Calculated properties

WC gives PtCoCu2Al6 (P3m1) (remark: doubtful: it includes the strain energy of another functional's geometry) a formation energy per atom of -0.51 eV per atom.